{"formula": "clean Ru(0001)", "case": "surface Ru atom (bonded to 9 Ru, and to N of the adsorbate; 0.1 Å above the adsorbate-free surface's top heavy atom) beside intact adsorbed Zr(NEtMe)4, surface concentration Γ = 0.63 nm⁻²", "xc": "r2SCAN ΔSCF on r2SCAN+rVV10 geometries", "remark": "its lab check passed, but had no case like this", "Ru 3d5/2 BE (vs. EF, one-point calibration to experiment) [eV]": 279.76, "binding energy offset of the ruthenium 3d5/2 photoemission peak from the substrate's own peak [eV]": -0.24, "initial-state part of BE(Ru 3d5/2) − BE(substrate Ru 3d5/2) [eV]": -0.23, "Ru 3d5/2 final-state shift vs. the substrate line [eV]": -0.01}